Computed values

the gas-phase reaction SiH3(NMe2) + HF → SiH2F(NMe2) + H2 by transition-state theory on CCSD(T)//PBE0-D3(BJ) (remark: not checked against measurements; the barrier from the reactants' complex may be much higher) → log10(k_obs/s⁻¹) under pseudo-first-order conditions, 100 Pa co-reactant, 200 °C -10.0, log10(k_obs/s⁻¹) under pseudo-first-order conditions, 100 Pa co-reactant, 300 °C -7.8, log10(k_obs/s⁻¹) under pseudo-first-order conditions, 100 Pa co-reactant, 400 °C -6.3
gas-phase reaction IrCl(PF3)2 + H2 → IrH(PF3)2 + HCl by transition-state theory on r2SCAN-D4//PBE0-D3(BJ) (remark: not checked against measurements; the saddle lies below the separated products; oxidative addition wasn't searched) → log10(k_obs/s⁻¹) under pseudo-first-order conditions, 100 Pa co-reactant, 200 °C -5.3, log10(k_obs/s⁻¹) under pseudo-first-order conditions, 100 Pa co-reactant, 300 °C -2.8, log10(k_obs/s⁻¹) under pseudo-first-order conditions, 100 Pa co-reactant, 400 °C -1.1
gas-phase reaction Ni(acac)2 + HF → NiF(acac) + Hacac, acac: acetylacetonato by transition-state theory on r2SCAN-D4//PBE0-D3(BJ) (remark: not checked against measurements; the saddle lies below the separated products; a ground state's spin is unsure; the program warned about an electronic state; the products need a change of spin; the barrier from the reactants' complex may be much higher) → log10(k_obs/s⁻¹) under pseudo-first-order conditions, 100 Pa co-reactant, 200 °C -1.1, log10(k_obs/s⁻¹) under pseudo-first-order conditions, 100 Pa co-reactant, 300 °C -0.3, log10(k_obs/s⁻¹) under pseudo-first-order conditions, 100 Pa co-reactant, 400 °C 0.2
the gas-phase reaction Rh(allyl)3 + H2 → Rh(allyl)2H + propene by transition-state theory on ωB97M(2)//PBE0-D3(BJ) (remark: not checked against measurements; oxidative addition wasn't searched) → log10(k_obs/s⁻¹) under pseudo-first-order conditions, 100 Pa co-reactant, 200 °C -8.3, log10(k_obs/s⁻¹) under pseudo-first-order conditions, 100 Pa co-reactant, 300 °C -6.2, log10(k_obs/s⁻¹) under pseudo-first-order conditions, 100 Pa co-reactant, 400 °C -4.7
the gas-phase reaction TiCp(OMe)3 + HF → TiCpF(OMe)2 + MeOH by transition-state theory on CCSD(T)//PBE0-D3(BJ) (remark: not checked against measurements; the reactants first form a complex; the barrier from the reactants' complex may be much higher) → log10(k_obs/s⁻¹) under pseudo-first-order conditions, 100 Pa co-reactant, 200 °C 2.9, log10(k_obs/s⁻¹) under pseudo-first-order conditions, 100 Pa co-reactant, 300 °C 2.7, log10(k_obs/s⁻¹) under pseudo-first-order conditions, 100 Pa co-reactant, 400 °C 2.6
the gas-phase reaction HfCp2Cl2 + H2O → HfCpCl2(OH) + CpH by transition-state theory on PBE0-D3(BJ) (remark: not checked against measurements; the barrier from the reactants' complex may be much higher) → log10(k_obs/s⁻¹) under pseudo-first-order conditions, 100 Pa co-reactant, 200 °C -5.9, log10(k_obs/s⁻¹) under pseudo-first-order conditions, 100 Pa co-reactant, 300 °C -4.4, log10(k_obs/s⁻¹) under pseudo-first-order conditions, 100 Pa co-reactant, 400 °C -3.3
gas-phase reaction Rh(acnac)3 + NH3 → Rh(NH2)(acnac)2 + Hacnac, acnac: 4-methylamino-3-penten-2-onato by transition-state theory on r2SCAN-D4//PBE0-D3(BJ) (remark: not checked against measurements; the saddle lies below the separated products; the barrier from the reactants' complex may be much higher) → log10(k_obs/s⁻¹) under pseudo-first-order conditions, 100 Pa co-reactant, 200 °C -5.6, log10(k_obs/s⁻¹) under pseudo-first-order conditions, 100 Pa co-reactant, 300 °C -2.8, log10(k_obs/s⁻¹) under pseudo-first-order conditions, 100 Pa co-reactant, 400 °C -1.3
gas-phase reaction Si3H8 + NH3 → SiH2(SiH3)(NH2) + SiH4 by transition-state theory on CCSD(T)//PBE0-D3(BJ) (remark: not checked against measurements; the barrier from the reactants' complex may be much higher) → log10(k_obs/s⁻¹) under pseudo-first-order conditions, 100 Pa co-reactant, 200 °C -15.2, log10(k_obs/s⁻¹) under pseudo-first-order conditions, 100 Pa co-reactant, 300 °C -12.1, log10(k_obs/s⁻¹) under pseudo-first-order conditions, 100 Pa co-reactant, 400 °C -9.8
the gas-phase reaction SiHMe(OEt)2 + HF → SiMeF(OEt)2 + H2 by transition-state theory on PBE0-D3(BJ) (remark: not checked against measurements; the barrier from the reactants' complex may be much higher) → log10(k_obs/s⁻¹) under pseudo-first-order conditions, 100 Pa co-reactant, 200 °C -8.0, log10(k_obs/s⁻¹) under pseudo-first-order conditions, 100 Pa co-reactant, 300 °C -6.2, log10(k_obs/s⁻¹) under pseudo-first-order conditions, 100 Pa co-reactant, 400 °C -5.0
gas-phase reaction CrO2Cl2 + HF → CrO2FCl + HCl by transition-state theory on ωB97M-V//PBE0-D3(BJ) (remark: not checked against measurements; the barrier from the reactants' complex may be much higher) → log10(k_obs/s⁻¹) under pseudo-first-order conditions, 100 Pa co-reactant, 200 °C -5.3, log10(k_obs/s⁻¹) under pseudo-first-order conditions, 100 Pa co-reactant, 300 °C -3.9, log10(k_obs/s⁻¹) under pseudo-first-order conditions, 100 Pa co-reactant, 400 °C -2.9
gas-phase reaction SbEt3 + H2O → SbEt2(OH) + C2H6 by transition-state theory on ωB97M(2)//PBE0-D3(BJ) (remark: not checked against measurements; the barrier from the reactants' complex may be much higher) → log10(k_obs/s⁻¹) under pseudo-first-order conditions, 100 Pa co-reactant, 200 °C -18.5, log10(k_obs/s⁻¹) under pseudo-first-order conditions, 100 Pa co-reactant, 300 °C -14.8, log10(k_obs/s⁻¹) under pseudo-first-order conditions, 100 Pa co-reactant, 400 °C -12.1
gas-phase reaction Cu(acac)2 + H2 → CuH(acac) + Hacac, acac: acetylacetonato by transition-state theory on ωB97M(2)//PBE0-D3(BJ) (remark: not checked against measurements; the saddle lies below the separated products; oxidative addition wasn't searched) → log10(k_obs/s⁻¹) under pseudo-first-order conditions, 100 Pa co-reactant, 200 °C -9.9, log10(k_obs/s⁻¹) under pseudo-first-order conditions, 100 Pa co-reactant, 300 °C -7.4, log10(k_obs/s⁻¹) under pseudo-first-order conditions, 100 Pa co-reactant, 400 °C -5.6
gas-phase reaction MoCp2H2 + H2 → MoCpH3 + CpH by transition-state theory on ωB97M(2)//PBE0-D3(BJ) (remark: not checked against measurements; the saddle lies below the separated products; far from the other functionals; a ground state's spin is unsure; the products need a change of spin; oxidative addition wasn't searched) → log10(k_obs/s⁻¹) under pseudo-first-order conditions, 100 Pa co-reactant, 200 °C -28.2, log10(k_obs/s⁻¹) under pseudo-first-order conditions, 100 Pa co-reactant, 300 °C -21.2, log10(k_obs/s⁻¹) under pseudo-first-order conditions, 100 Pa co-reactant, 400 °C -16.3
gas-phase reaction Mn(MeCp)(CO)3 + H2O → Mn(OH)(CO)3 + MeCpH by transition-state theory on PBE0-D3(BJ) (remark: not checked against measurements; the saddle lies below the separated products; the barrier from the reactants' complex may be much higher) → log10(k_obs/s⁻¹) under pseudo-first-order conditions, 100 Pa co-reactant, 200 °C -18.0, log10(k_obs/s⁻¹) under pseudo-first-order conditions, 100 Pa co-reactant, 300 °C -14.4, log10(k_obs/s⁻¹) under pseudo-first-order conditions, 100 Pa co-reactant, 400 °C -11.8
gas-phase reaction BEt3 + H2O → BEt2(OH) + C2H6 by transition-state theory on PBE0-D3(BJ) (remark: not checked against measurements; the barrier from the reactants' complex may be much higher) → log10(k_obs/s⁻¹) under pseudo-first-order conditions, 100 Pa co-reactant, 200 °C -6.5, log10(k_obs/s⁻¹) under pseudo-first-order conditions, 100 Pa co-reactant, 300 °C -5.0, log10(k_obs/s⁻¹) under pseudo-first-order conditions, 100 Pa co-reactant, 400 °C -3.9
the gas-phase reaction Si(OtBu)4 + H2O → Si(OH)(OtBu)3 + tBuOH by transition-state theory on r2SCAN-D4//PBE0-D3(BJ) (remark: not checked against measurements; the barrier from the reactants' complex may be much higher) → log10(k_obs/s⁻¹) under pseudo-first-order conditions, 100 Pa co-reactant, 200 °C -11.3, log10(k_obs/s⁻¹) under pseudo-first-order conditions, 100 Pa co-reactant, 300 °C -8.9, log10(k_obs/s⁻¹) under pseudo-first-order conditions, 100 Pa co-reactant, 400 °C -7.2
gas-phase reaction BH3 + H2O → BH2(OH) + H2 by transition-state theory on CCSD(T)//PBE0-D3(BJ) (remark: not checked against measurements; the barrier from the reactants' complex may be much higher) → log10(k_obs/s⁻¹) under pseudo-first-order conditions, 100 Pa co-reactant, 200 °C -1.7, log10(k_obs/s⁻¹) under pseudo-first-order conditions, 100 Pa co-reactant, 300 °C -0.9, log10(k_obs/s⁻¹) under pseudo-first-order conditions, 100 Pa co-reactant, 400 °C -0.2
gas-phase reaction TaCl5 + H2S → TaCl4(SH) + HCl by transition-state theory on ωB97M-V//PBE0-D3(BJ) (remark: not checked against measurements; the barrier from the reactants' complex may be much higher) → log10(k_obs/s⁻¹) under pseudo-first-order conditions, 100 Pa co-reactant, 200 °C -1.0, log10(k_obs/s⁻¹) under pseudo-first-order conditions, 100 Pa co-reactant, 300 °C -0.3, log10(k_obs/s⁻¹) under pseudo-first-order conditions, 100 Pa co-reactant, 400 °C 0.2
the gas-phase reaction Sn(tBu)(NMe2)3 + HF → Sn(tBu)F(NMe2)2 + HNMe2 by transition-state theory on ωB97M-V//PBE0-D3(BJ) (remark: not checked against measurements; the reactants first form a complex; the barrier from the reactants' complex may be much higher) → log10(k_obs/s⁻¹) under pseudo-first-order conditions, 100 Pa co-reactant, 400 °C 6.9
gas-phase reaction Te(OEt)2 + NH3 → Te(NH2)(OEt) + EtOH by transition-state theory on CCSD(T)//PBE0-D3(BJ) (remark: not checked against measurements; the barrier from the reactants' complex may be much higher) → log10(k_obs/s⁻¹) under pseudo-first-order conditions, 100 Pa co-reactant, 200 °C -6.4, log10(k_obs/s⁻¹) under pseudo-first-order conditions, 100 Pa co-reactant, 300 °C -4.8, log10(k_obs/s⁻¹) under pseudo-first-order conditions, 100 Pa co-reactant, 400 °C -3.7
gas-phase reaction SiBr4 + H2O → SiBr3(OH) + HBr by transition-state theory on PBE0-D3(BJ) (remark: not checked against measurements; the barrier from the reactants' complex may be much higher) → log10(k_obs/s⁻¹) under pseudo-first-order conditions, 100 Pa co-reactant, 200 °C -5.4, log10(k_obs/s⁻¹) under pseudo-first-order conditions, 100 Pa co-reactant, 300 °C -3.9, log10(k_obs/s⁻¹) under pseudo-first-order conditions, 100 Pa co-reactant, 400 °C -2.8
gas-phase reaction TaH5 + H2O → TaH4(OH) + H2 by transition-state theory on ωB97M-V//PBE0-D3(BJ) (remark: not checked against measurements; the reactants first form a complex; the barrier from the reactants' complex may be much higher) → log10(k_obs/s⁻¹) under pseudo-first-order conditions, 100 Pa co-reactant, 200 °C 6.8, log10(k_obs/s⁻¹) under pseudo-first-order conditions, 100 Pa co-reactant, 300 °C 6.1, log10(k_obs/s⁻¹) under pseudo-first-order conditions, 100 Pa co-reactant, 400 °C 5.6
gas-phase reaction MoH6 + NH3 → MoH5(NH2) + H2 by transition-state theory on ωB97M-V//PBE0-D3(BJ) (remark: not checked against measurements; the reactants first form a complex; the barrier from the reactants' complex may be much higher) → log10(k_obs/s⁻¹) under pseudo-first-order conditions, 100 Pa co-reactant, 200 °C 5.0, log10(k_obs/s⁻¹) under pseudo-first-order conditions, 100 Pa co-reactant, 300 °C 4.8, log10(k_obs/s⁻¹) under pseudo-first-order conditions, 100 Pa co-reactant, 400 °C 4.7
gas-phase reaction Rh(acac)(C2H4)2 + H2 → RhH(C2H4)2 + Hacac, acac: acetylacetonato by transition-state theory on CCSD(T)//PBE0-D3(BJ) (remark: not checked against measurements; the saddle lies below the separated products; oxidative addition wasn't searched) → log10(k_obs/s⁻¹) under pseudo-first-order conditions, 100 Pa co-reactant, 200 °C -9.1, log10(k_obs/s⁻¹) under pseudo-first-order conditions, 100 Pa co-reactant, 300 °C -6.7, log10(k_obs/s⁻¹) under pseudo-first-order conditions, 100 Pa co-reactant, 400 °C -5.0
gas-phase reaction HfMe4 + NH3 → HfMe3(NH2) + CH4 by transition-state theory on PBE0-D3(BJ) (remark: not checked against measurements; the barrier from the reactants' complex may be much higher) → log10(k_obs/s⁻¹) under pseudo-first-order conditions, 100 Pa co-reactant, 200 °C -0.3, log10(k_obs/s⁻¹) under pseudo-first-order conditions, 100 Pa co-reactant, 300 °C 0.4, log10(k_obs/s⁻¹) under pseudo-first-order conditions, 100 Pa co-reactant, 400 °C 0.8
gas-phase reaction MoOBr3 + SiH4 → Mo(O)HBr2 + SiH3Br by transition-state theory on CCSD(T)//PBE0-D3(BJ) (remark: not checked against measurements) → log10(k_obs/s⁻¹) under pseudo-first-order conditions, 100 Pa co-reactant, 200 °C -3.9, log10(k_obs/s⁻¹) under pseudo-first-order conditions, 100 Pa co-reactant, 300 °C -2.8, log10(k_obs/s⁻¹) under pseudo-first-order conditions, 100 Pa co-reactant, 400 °C -2.1
gas-phase reaction B(OMe)3 + H2S → B(OMe)2(SH) + MeOH by transition-state theory on ωB97M-V//PBE0-D3(BJ) (remark: not checked against measurements; the barrier from the reactants' complex may be much higher) → log10(k_obs/s⁻¹) under pseudo-first-order conditions, 100 Pa co-reactant, 200 °C -10.9, log10(k_obs/s⁻¹) under pseudo-first-order conditions, 100 Pa co-reactant, 300 °C -8.5, log10(k_obs/s⁻¹) under pseudo-first-order conditions, 100 Pa co-reactant, 400 °C -6.8
the gas-phase reaction NiCp2 + HF → NiCpF + CpH by transition-state theory on CCSD(T)//PBE0-D3(BJ) (remark: not checked against measurements; the program warned about an electronic state; the barrier from the reactants' complex may be much higher) → log10(k_obs/s⁻¹) under pseudo-first-order conditions, 100 Pa co-reactant, 200 °C -7.1, log10(k_obs/s⁻¹) under pseudo-first-order conditions, 100 Pa co-reactant, 300 °C -5.2, log10(k_obs/s⁻¹) under pseudo-first-order conditions, 100 Pa co-reactant, 400 °C -3.9
gas-phase reaction Hf(NEt2)4 + HF → HfF(NEt2)3 + HNEt2 by transition-state theory on r2SCAN-D4//PBE0-D3(BJ) (remark: not checked against measurements; the reactants first form a complex; the barrier from the reactants' complex may be much higher; at the collision or kT/h limit) → log10(k_obs/s⁻¹) under pseudo-first-order conditions, 100 Pa co-reactant, 200 °C 6.9
the gas-phase reaction Ir(MeCp)(C2H4)2 + NH3 → Ir(NH2)(C2H4)2 + MeCpH by transition-state theory on CCSD(T)//PBE0-D3(BJ) (remark: not checked against measurements; the saddle lies below the separated products; the barrier from the reactants' complex may be much higher) → log10(k_obs/s⁻¹) under pseudo-first-order conditions, 100 Pa co-reactant, 200 °C -16.2, log10(k_obs/s⁻¹) under pseudo-first-order conditions, 100 Pa co-reactant, 300 °C -13.1, log10(k_obs/s⁻¹) under pseudo-first-order conditions, 100 Pa co-reactant, 400 °C -10.9
gas-phase reaction ZnEt2 + H2S → ZnEt(SH) + C2H6 by transition-state theory on ωB97M(2)//PBE0-D3(BJ) (remark: not checked against measurements; the barrier from the reactants' complex may be much higher) → log10(k_obs/s⁻¹) under pseudo-first-order conditions, 100 Pa co-reactant, 200 °C -6.1, log10(k_obs/s⁻¹) under pseudo-first-order conditions, 100 Pa co-reactant, 300 °C -4.6, log10(k_obs/s⁻¹) under pseudo-first-order conditions, 100 Pa co-reactant, 400 °C -3.5
gas-phase reaction RuCpEt(CO)2 + NH3 → RuCp(NH2)(CO)2 + C2H6 by transition-state theory on CCSD(T)//PBE0-D3(BJ) (remark: not checked against measurements; the barrier from the reactants' complex may be much higher) → log10(k_obs/s⁻¹) under pseudo-first-order conditions, 100 Pa co-reactant, 200 °C -25.2, log10(k_obs/s⁻¹) under pseudo-first-order conditions, 100 Pa co-reactant, 300 °C -20.3, log10(k_obs/s⁻¹) under pseudo-first-order conditions, 100 Pa co-reactant, 400 °C -16.9